rhombohedral BeCd3Te3Se (space group No. 160); DFT (PBEsol); atomic volume 29 Å3/atom
ZrFe4Al8 (space group I4/mmm), neutral Al vacancy (14-fold site), 26-atom cell, from the pure elements; DFT (r2SCAN) (remark: doubtful); ΔE_f 2.4 eV
LiZnCl3, neutral Cl vacancy (2-fold site) in a sheet, 40-atom cell; HISS (remark: doubtful); VBM depth below vacuum 6.7 eV
cubic GaAl6BN8 (space group No. 216), neutral interstitial lithium, 32-atom cell; hybrid DFT (HSE06); theoretical energy gap between occupied and unoccupied states 0.000 eV
hexagonal CaNi2Ga (space group No. 194), (11-20) facet, 10.2 Å film; r2SCAN+rVV10; vacuum work function 3.9 eV
CaMgSi2P4 (space group I-4), (100) surface, 15.8 Å film; hybrid DFT (HSE06); theoretical band gap 1.4 eV
triclinic TiAlBr5Cl (space group No. 1); DFT (PBEsol); net magnetic moment μ 0.1 μB/atom
CaAg2SiSe4 (space group I222), (100) surface, 7.0 Å film; rev-vdW-DF2; VBM depth below vacuum 5.7 eV
monoclinic TaW3S2Se6 (space group No. 6), substitutional iodine on the selenium site (site 5 of 6), 1 in 12; HSE06+D3(BJ); ΔE_sub 1.2 eV
monoclinic Au4Ag2Cd3 (space group No. 12); HISS; theoretical band gap 0.0 eV
orthorhombic MgPb2S3 (space group No. 71), neutral vacant lead site, 30-atom cell, from the pure elements; r2SCAN-L (remark: doubtful: it includes the strain energy of another functional's geometry); ΔE_f 2.2 eV
cubic Mg2YAu (space group No. 216), substitutional scandium on the yttrium site, 1 in 8; optPBE-vdW; near-Fermi-level density of states (DOS, window half-width ≈ 0.4 eV) 0.544 states/eV per atom
rhombohedral Zr2Mo2C3 (space group No. 160), (11-20) facet, 7.9 Å film; vdW-DF3-opt1; vacuum work function 3.7 eV
tetragonal Ba2NiO4 (space group No. 139), substitutional potassium on the barium site, 25% K; DFT (r2SCAN); near-Fermi-level density of states (DOS, window half-width ≈ 0.4 eV) 0.728 states/eV per atom; spin polarization P close to the Fermi level -56.73 %; net μ_spin per cell 2.718 μB; largest local magnetic moment (spin contribution) 0.781 μB
tetragonal Ce2Pd2In (space group No. 127), substitutional germanium on the indium site, 1 in 6; DFT (PBEsol) (remark: doubtful); net μ_spin per cell 0.012 μB
rhombohedral Y2SiSe (space group No. 166), (11-20) facet, 6.1 Å film; DFT (r2SCAN); vacuum work function 3.6 eV
VOF3 (space group Cmc21), sheet, 2 layers; DFT-LDA; VBM depth below vacuum 10.2 eV
Y2IrNi (space group Amm2), (010) surface, 11.6 Å film; TM (remark: doubtful: it includes the strain energy of another functional's geometry); E_surf 1.7 J m-2
MnRhTe (space group F-43m), (110) surface, 4.3 Å film; hybrid DFT (HSE06); net magnetic moment μ 1.4 μB/atom
hexagonal Sc2PdGa3 (space group No. 194); r2SCAN+D3(BJ)-ATM; near-Fermi-level density of states (DOS, window half-width ≈ 0.4 eV) 0.723 states/eV per atom
AgCuTeO (space group P4/nmm), (100) surface, 7.5 Å film; SG4 (remark: doubtful: this method may have relaxed the cell to another structure than the given one); E_surf 0.2 J m-2
orthorhombic Ca2AlSi (space group No. 38), (010) facet, 15.5 Å film; hybrid DFT (HSE06); near-Fermi-level density of states (DOS, window half-width ≈ 0.2 eV) 0.303 states/eV per atom
YPt2In, (010) slab, about 9 Å thick (on the ordered crystal's own axes), with Cd for the outermost In; DFT (r2SCAN); theoretical band gap 0.0 eV
tetragonal Sc2NiAg (space group No. 123), (110) facet, 4.5 Å film; BEEF-vdW (remark: doubtful: it includes the strain energy of another functional's geometry); E_surf 1.1 J m-2